Computed values

[r²SCAN] Al4 Ca1 Ga2 (P42/mnm): Fermi-level density of states = 0.23 per eV per atom
[r2SCAN shifted to the HSE06 gap] O3 Y1 Zr1 (C2): calculated absorption onset relative to the band gap = 0.06 eV, direct-transition absorption onset at α = 10 × 10⁴ cm⁻¹ = 1.45 eV, direct contribution to the absorption coefficient at 589 nm = 14 per μm, ideal solar cell efficiency for a 0.5 μm thick absorber with direct absorption only = 31.1 %
[r²SCAN] Fe1 Nb6 Ni1 (Pm-3): elastic constant C11 = 342 GPa, elastic constant C12 = 101 GPa, elastic constant C44 = 59.6 GPa
[r²SCAN] Mo4Al (I4/m): bare conduction-electron plasma energy Ep = 3.95 eV, lowest of the three principal unscreened plasma energies = 3.84 eV, lowest plasmon frequency = 23.25 eV, solar absorptance of an opaque sample = 39 %, T_lum (film thickness 10 nm) = 11 %, width of the hyperbolic region = 0.00 eV
[HSE] Bi1 Cu3 Se4 (I-42m): calculated band-gap energy = 0.00 eV
[r²SCAN] LaCo2Ga9 (P6/mmm): avg. Bader vol. (La) = 24.7 Å³, avg. Bader vol. (Co) = 13.2 Å³, avg. Bader vol. (Ga) = 16.8 Å³
[r²SCAN] Ba2 O6 Ru1 Zr1 (Fm-3m): magnetization M = 0.20 μB per atom
[r2SCAN shifted to the HSE06 gap] Al1 Cr1 In2 S6 (C2/c): long-wavelength refractive index = 2.60, electronic dielectric constant = 6.76, optical constant n at 589 nm = 2.84, long-wavelength refractive-index anisotropy = 0.097, birefringence (λ = 589 nm) = 0.105, direct-transition absorption onset at α = 1 × 10⁴ cm⁻¹ = 2.54 eV
[r2SCAN+U] VO2 (vanadium dioxide) (C2/m): electron effective mass m* = 2.90 m_0
[r²SCAN] Au2 Si3 Y2 (Cmcm): R at λ = 450 nm = 49 %, R at λ = 550 nm = 53 %, R at λ = 633 nm = 53 %, R at λ = 650 nm = 53 %
[r²SCAN] Y4RuAg (F-43m): real part of the dielectric function at 633 nm = 5.0, imaginary part of the dielectric function at 633 nm = 23
[r²SCAN] Al1 Mg1 Sr6 (I4/mmm): mean atoms-in-molecules (AIM) charge on Sr = 0.63 e, mean atoms-in-molecules (AIM) charge on Mg = -1.51 e, mean atoms-in-molecules (AIM) charge on Al = -2.28 e